Computed values

r²SCAN+rVV10 gives Ba4As2P [I-42d] a Fermi-level DOS projected onto Ba 5d orbitals (per eV per Ba atom) of 0.31, a Fermi-level DOS projected onto As 4s orbitals (per eV per As atom) of 0.008, a Fermi-level DOS projected onto As 4p orbitals (per eV per As atom) of 2.02 and a Fermi-level DOS projected onto P 3p orbitals (per eV per P atom) of 1.80.